## clean ruthenium (0001) surface, HfCl4 adsorbed on a full inhibitor layer of CF3COOH (bound by CF3COOH → C2O2F3* + ½ H2; 6.3 per nm²), less one molecule per cell,, 1.57 nm² periodic slab, gas held at 10 Pa
transition-state theory on optB88-vdW//r2SCAN+rVV10 results
remark: not checked against measurements; with estimated vibrations
log10 of the equilibrium fractional coverage by the intact molecule, ignoring reactions (250 °C): -9.3

## Mg-for-Ru substitution at the Σ5 (310)[001] symmetric tilt grain boundary in RuAl of CsCl type, 0.84 nm² per solute atom
PBEsol results
remark: not checked against measurements
segregation energy from a substitutional site in bulk RuAl (negative if bound) (most stable site): -1.16 eV

## Ru4 cluster adsorbed on the clean (-111) surface of monoclinic ZrO2, before reaction with the surface
r2SCAN+rVV10 results
remark: this method missed its lab check
energy of the heaped or upright form less the flat-lying form: 0.13 eV

## Mo(110)-(2×1)-O (0.5 ML, threefold hollow sites), reaction Mo(CO)6 → Mo(CO)5* + CO*, 1.12 nm² periodic slab, gas held at 10 Pa
transition-state theory on optB88-vdW//r2SCAN+rVV10 results
remark: r2SCAN+rVV10 missed its lab check on sticking probabilities; no saddle was found
log10 of the forward rate per site in s⁻¹, ignoring the reverse reaction (250 °C): 4.0

## clean tungsten (110) surface, MoCl5 adsorbed on a full inhibitor layer of trimethoxy(phenyl)silane (bound by SiPh(OMe)3 → SiC9H13O3* + ½ H2; 1.3 per nm²), less one molecule per cell,, 1.48 nm² periodic slab, gas held at 10 Pa
transition-state theory on optB88-vdW//r2SCAN+rVV10 results
remark: not checked against measurements; with estimated vibrations
log10 of the equilibrium fractional coverage by the intact molecule, ignoring reactions (400 °C): 0.0

## Ce-doped polar orthorhombic HfO2 (Pca2₁) with Ce on 6.25% of cation sites, zero external stress, one Hf30Ce2O64 SQS supercell, one domain, index 1 for the long axis and 3 for the polar axis, pointing along P relative to fluorite
r2SCAN+rVV10 results
remark: not checked against measurements
elastic constant C11: 394 GPa
elastic constant C22: 408 GPa
elastic constant C33: 396 GPa
elastic constant C23: 136 GPa
elastic constant C13: 120 GPa
elastic constant C12: 157 GPa

## InGaZnO4 in a low-density amorphous state at 5.24 g/cm³, O atom (bonded to 1 In, 1 Ga and 1 Zn; 3.72 Å from the defect) at an O vacancy (charge 0; the missing O was bonded to 1 Ga and 2 Zn; nearest metals Ga at 1.6 Å, Zn at 1.7 Å, Zn at 2.1 Å, Zn at 2.9 Å and Ga at 3.0 Å)
r2SCAN results
remark: such values missed their lab check; a learned potential made the glass; includes a lasting rearrangement of the glass
quadrupole coupling C_Q of ¹⁷O: 5.13 MHz
field-gradient asymmetry η: 0.77

## YZnAl intermetallic [P63/mmc], geometry optimized at the r²SCAN level
LAK results
ballistic conductance per area (across the (0001) plane): 0.366 ×10¹⁵ S/m²
ballistic conductance per area (across the (10-10) plane): 0.468 ×10¹⁵ S/m²
ballistic conductance per area (across the (11-20) plane): 0.485 ×10¹⁵ S/m²
ballistic conductance per area (across the (10-11) plane): 0.476 ×10¹⁵ S/m²

## bare Ru(0001) versus amorphous HfO2 with 6.7 OH per nm², initial uptake of tetrakis(dimethylamido)hafnium after the inhibitor thiophene (100 Pa; a full layer wherever it stays), precursor at 10 Pa
transition-state theory on optB88-vdW//r2SCAN+rVV10 (no better than guessing on published processes) results
remark: r2SCAN+rVV10 missed its lab check on sticking probabilities; first steps on ideal surfaces, not a film's selectivity; one patch of a glass that a learned potential made; this approach missed its lab check on selectivity; uptake on Ru(0001) is rough
log10 of the uptake rate on Ru(0001) over that on HfO2 (150 °C): -3.2
log10 of the uptake rate on Ru(0001) over that on HfO2 (250 °C): -4.7
log10 of the uptake rate on Ru(0001) over that on HfO2 (350 °C): -5.6

## amorphous GeS2 network, reaction Ge-S + HF → Ge-F + H-S of one molecule with one Ge-S bond, for one representative 2.27 Å Ge–S bond, attacked Ge coordinated by 4 S, leaving S by 2 Ge, Ge–S–Ge angle 82°
PBE0-D3(BJ) on r2SCAN+rVV10 geometries results
remark: barely checked against measurements; a learned potential made the glass; probably about 0.2 eV too low, to judge by coupled cluster on molecules
transition-state energy (relative to the free gas and the empty glass): 1.10 eV
activation barrier (from the molecule's lowest state beside the bond): 1.34 eV

## gas-phase reaction TaCl5 + H2 → TaHCl4 + HCl
CCSD(T)//PBE0-D3(BJ) results
remark: not checked against measurements
reaction enthalpy at 298 K: 109.1 kJ/mol

## (101) surface of α-cristobalite SiO2 with NH2 at a coverage of 4.9 nm⁻², C atom (in C9H24HfN3; bonded to 3 H and C; one of 3 alike) of the adsorbed product of the step N-H* + Hf(NEtMe)4 → N-Hf(NEtMe)3* + HNEtMe, 0.61 nm⁻² coverage
r2SCAN ΔSCF on r2SCAN+rVV10 geometries results
remark: its lab check passed, but had no case like this; one of several forms of this termination; the surface is metastable, as it has a lower form; the product may have lower forms
core-level C 1s binding energy (from the vacuum level of the adsorbate-free surface, calibrated to one measured line): 289.00 eV

## non-polar orthorhombic (Pbcn) HfO2 with V on 12.5% of the cation sites and N on 6.25% of the anion sites, stress-free, one quasi-random Hf28V4O60N4 cell
r2SCAN+rVV10 results
effective coordination number of N: 1.0
mean bond length of N: 1.653 Å

## amorphous In-Ga-Zn oxide (In:Ga:Zn = 5:1:6), O atom (bonded to 3 In and 1 Zn; 3.77 Å from the defect) at an O vacancy holding two H (charge +2; as one H on metal and a hydroxyl; the missing O was bonded to 3 In; nearest metals In at 2.0 Å, In at 2.3 Å, In at 2.6 Å, In at 2.9 Å and In at 3.3 Å)
LAK on r2SCAN geometries results
remark: such values missed their lab check; a learned potential made the glass; the sign means little, as η is near 1
quadrupole coupling C_Q of ¹⁷O: 1.82 MHz

## C14 MoBe2 [P63/mmc], geometry optimized at the r²SCAN level
HSE06 + Boltzmann transport with a constant relaxation time results
remark: the same calculation in r2SCAN missed its lab check on Hall coefficients for a constant mean free path; the mean Hall coefficient's sign depends on the scattering that is assumed
ordinary weak-field Hall coefficient at 295 K (negative if electron-like) (field along a): -4.97 ×10⁻¹⁰ m³/C
ordinary weak-field Hall coefficient at 295 K (negative if electron-like) (field along c): 2.13 ×10⁻¹⁰ m³/C
ordinary weak-field Hall coefficient at 295 K (negative if electron-like) (averaged over directions): -2.61 ×10⁻¹⁰ m³/C

## aluminum arsenide (AlAs), vacancy on the As sublattice, in the q = +3 charge state
PBEsol results
remark: a lower structure may have been missed; this charge state may not be the stable one
distance from the vacant site to Al (the 4 nearest Al): 3.04 Å

## NF3 adsorbed on a free monolayer of h-BN, coverage 0.74 per nm², intact
RPBE-D3//r2SCAN+rVV10 results
remark: not checked against measurements
adsorption energy (negative if bound): -0.09 eV

## reaction NHNH* → 2 NH* on Mo/N-terminated β-Mo2N(001)
r2SCAN+rVV10//rev-vdW-DF2 results
remark: not checked against measurements
reaction energy (each species adsorbed separately): -1.30 eV

## adsorbate-free Cu(111), O atom (bonded to H and C) of intact adsorbed CF3COOH, 1.14 nm⁻² coverage
RPBE ΔSCF on r2SCAN+rVV10 geometries results
remark: its lab check passed, but had no case like this
core-level O 1s binding energy (from the Fermi level, calibrated to one measured line): 533.56 eV

## gas-phase ligand exchange between TiBr4 and Al(CH3)3 to form Ti(CH3)Br3 and Al(CH3)2Br
ωB97M-V//ωB97X-D3(BJ) results
Eckart tunneling factor at the highest transition state (100 °C): 1
Eckart tunneling factor at the highest transition state (200 °C): 1
Eckart tunneling factor at the highest transition state (300 °C): 1
Eckart tunneling factor at the highest transition state (400 °C): 1

## amorphous phase of In-Ga-Zn-O with 1:3:2 cation stoichiometry, Zn atom (with a share of the trapped electrons; neighbours O at 1.88, 2.01 and 2.14 Å; nearest metal Ga at 2.44 Å; 1.4 Å from the defect) at an O vacancy (charge 0; the missing O was bonded to 1 Ga and 3 Zn; nearest metals Zn at 1.4 Å, Ga at 1.6 Å, Zn at 2.0 Å, Zn at 2.0 Å and Ga at 3.1 Å)
r2SCAN results
remark: not checked against measurements; a learned potential made the glass; with the core hole its sign may differ
initial-state Zn 1s binding-energy shift (relative to its element's mean in the defect-free film): 0.76 eV
initial-state Zn 1s binding-energy shift (relative to the same atom without the defect): 0.93 eV

## amorphous phase of In-Ga-Zn-O with 1:2:1 cation stoichiometry, metal with a share of the trapped electrons at interstitial H (charge -1; with two electrons trapped on metals)
LAK ΔSCF on r2SCAN geometries results
remark: not checked against measurements; a learned potential made the glass; some sites may ionize in a larger cell; some sites include a lasting rearrangement of the glass; most sites are probably less stable than at charge +1
scatter (1σ) of the core-level Zn 2p binding-energy shift (over 4 sites where that is Zn): 0.33 eV

## molybdenum silicide (MoSi2), step running along the [001] direction on the (110) facet, C11b structure, unreconstructed, one layer high, from the vicinal (530) surface with terraces 9.0 Å wide
LDA on rescaled PBEsol geometries results
remark: such dipoles came out smaller than the few measured ones
step dipole moment per period (positive if it lowers the work function): -0.542 D

## HCl/AlN(10-10) adsorption system with a bare substrate, coverage 1.08 per nm², reacted: split into Cl (on Al) and H (on N), 1 Cl-H bond opened
r2SCAN+rVV10 results
net Bader charge on the adsorbate's original atoms: -0.49 e
vacuum level shift on adsorption: 0.57 eV